Within r2SCAN, YAgSeS (space group Cmm2) is found to have a formation energy of -1.5 eV per atom.
Within r2SCAN, Sr2Ir(OH)8 (space group P21/c) is found to have a shear modulus G of 30.7 GPa, a tensile modulus of 78.8 GPa, a Poisson ratio (ν) of 0.28, a volumetric mass density of 4.63 g/cc, an inverse volume compressibility of 59.9 GPa and a Ranganathan–Ostoja-Starzewski anisotropy index of 0.08.
Within r²SCAN+rVV10, Rb3Ta2AsS11 (space group Cc) is found to have a C46 of -2.6 GPa.
Ho4FeGa12 (space group Im-3m) was studied in r2SCAN, where its incompressibility equals 85 GPa.
Na2Co(AsO4)(CO3) (space group P21/m) was studied in HSE06, where its calculated band gap equals 4.0 eV.
Within r2SCAN, rock-salt YbS (space group Fm-3m) is found to have a DOS at E_F of 0.51 per eV per atom.
VOF2 (space group Cc) was studied in r²SCAN+U shifted to the HSE06 gap, where its long-wavelength index of refraction equals 1.78, its optical permittivity ε_opt equals 3.17, its n(589 nm) equals 1.81, its Δn (long-wavelength limit) equals 0.464, its birefringence Δn at 589 nm equals 0.501 and its Abbe coefficient equals 31.
Within HSE06, La2Rh3CuSi4 (space group P-4m2) is found to have a calculated band gap of 0.0 eV.